Calculated properties

Crystal & Space group & System & Theory & Remark & Result \\
\hline
tetragonal MoMnCo$_{2}$ & P4/mmm, tetragonal & point defect Zn$_{Mn}$, 1 of 8 replaced & vdW-DF2 & - & electronic density of states near the Fermi level (within about 0.4 eV) 0.911 states/eV per atom; degree of spin polarisation around E$_{F}$ -5.17 %; total spin moment m$_{s}$ of the cell 5.665 μB; largest atomic spin magnetic moment 1.117 μB \\
tetragonal Ta$_{3}$Ni$_{2}$ & I4/mmm, tetragonal & (110)-oriented surface, 8.9-Å-thick slab & r2SCAN+rVV10 & - & electronic density of states near the Fermi level (within about 0.2 eV) 1.024 states/eV per atom \\
Ga3Al2PAs4 & Cm & Si substituting for As (next to 1 Al and 3 Ga), 1 in 12 & HSE & - & computed maximum gap around the Fermi energy 1.633 eV; computed ε(lowest unoccupied) − ε(highest occupied) 0.000 eV \\
triclinic Mg$_{2}$VI$_{6}$ & P$\bar{1}$, triclinic & point defect Cl$_{I}$ (next to 3 Mg), 1 of 24 replaced & PET-OMat-S (machine-learned potential) & doubtful: it includes the strain energy of another functional's geometry & substitution energy -1.16 eV \\